DFT-r2SCAN run on RuIr3 (P63/mmc), Mn substituting for Ru, 1 in 6 finished: unit-cell parameter a = 5.451 Å, lattice constant c = 4.364 Å, mean distance between the dopant and its 12 nearest neighbours = 2.710 Å, relative change in mean atomic volume = -0.055 %